Computed values

When a surface Rh atom (bonded to 9 Rh, and to W of the adsorbate; level with the adsorbate-free surface's top heavy atom) beside reacted W(CO)6 (split into C4O4W (on Rh) and 2 × CO (on Rh)) on pristine rhodium (111) substrate (surface concentration Γ = 1.01 nm⁻²) is calculated with RPBE ΔSCF on r²SCAN+rVV10 geometries (remark: its lab check passed, but had no case like this; other products may be lower), the rhodium 3d5/2 electron binding energy below the Fermi level after calibration against a single experimental peak is 307.11 eV and the ΔE_B(Rh 3d5/2) relative to the substrate line is -0.11 eV.